DFT results

sodium iridium sulfide NaIrS2 (P-3m1) / evGW0@r²SCAN / computed minimum direct band gap 2.240 eV
Na4Br3F (Pm-3m) / PBEsol+D3(BJ) / conduction-band effective mass 0.35 m₀
Y2C3N6 (C2/m), (001)-plane biaxial strain: -2.4% / DFT (r2SCAN) / strain energy Es 8.344 meV per atom / half-trace of the in-plane stress tensor (compression negative) -4.548 GPa
Zr2TiCu (P4/mmm) / SevenNet-0 (machine-learned potential) (remark: doubtful: it relaxed to a cell whose proportions differ from the given one's by over 8%) / ΔHf -0.08 eV/atom
platinum palladium silver antimonide PtPdAgSb (F-43m) / RPA@r²SCAN / ΔHf -0.25 eV/atom
intermetallic Ni2CuGa (P4/mmm), +4.5% [110]/[001] shear strain / DFT (PBEsol) (remark: without LO-TO splitting) / highest-frequency Γ mode without LO–TO splitting 291 cm-1
ZrSn2S3Se3 (P3m1) / evGW0@r²SCAN / computed minimum direct band gap 2.147 eV
SnHfSi2O8 (P2/m) / DFT (r2SCAN) / average distance from the Hf site to its 6 nearest neighbors 2.057 Å
YZrPSe (R3m) / RPA@r²SCAN / ΔHf -1.70 eV/atom
Mg3BN3 (magnesium boron nitride) (P4/mmm) / hybrid DFT (HSE06) / ΔHf -0.85 eV/atom
intermetallic CdNbNi2 (P4/mmm), in the CdNbPt2 lattice / hybrid DFT (HSE06) / electronic density of states near the Fermi level (within about 0.2 eV) 0.554 states/eV per atom
SnPtSe4 (Imma) / r²SCAN0 / computed minimum direct band gap 1.909 eV
Hg4SeTe3 (P3m1) / WC / polycrystalline shear modulus in the Voigt-Reuss-Hill approximation 12.99 GPa / VRH-averaged elastic modulus E 35.79 GPa / c33 73.99 GPa / c44 10.27 GPa / polycrystalline shear wave velocity 1.288 km/s / Debye characteristic temperature from elastic data 134.2 K
rubidium silver platinum fluoride RbAgPtF6 (P312) / PET-MAD-S 1.6+D3(BJ) (machine-learned potential) / ΔHf -1.89 eV/atom
hafnium platinum sulfide HfPtS4 (P-3m1) / DFT-LDA / atomic volume 19.1 Å³ per atom
Ca2SnGeSe4 (P2/m), (001)-plane biaxial strain: -0.75% / DFT (r2SCAN) / computed energy gap 1.26 eV
cubic perovskite strontium metasilicate, +1.5% [110] uniaxial strain / AM05 / computed minimum direct band gap 3.229 eV
intermetallic CdPdNiIn (F-43m) / hybrid DFT (HSE06) / ΔHf -0.36 eV/atom
potassium silver oxide KAgO2 (C2/c), (001)-plane biaxial strain: +0.5% / DFT (PBEsol) / strain energy Es 0.142 meV per atom / half-trace of the in-plane stress tensor (compression negative) 0.233 GPa
Cd2Be2S3Se (Pmm2) / PET-OMat-S (machine-learned potential) / atomic volume 20.4 Å³ per atom
strontium zinc oxide Sr2ZnO3 (Immm), in the Ca2ZnO3 lattice / evGW0@r²SCAN / computed energy gap 5.09 eV
In4N2PAs (P3m1) / DFT (PBEsol) (remark: without LO-TO splitting) / highest-frequency Γ mode without LO–TO splitting 508 cm-1
ZrGe2C3 (Imm2) / PET-OMat-S (machine-learned potential) / lowest zone-center optical phonon frequency (negative if imaginary) 125.4 cm-1
vanadium tantalum tungsten germanide V2TaWGe8 (P-1) / HSE12 / atomic volume 14.8 Å³ per atom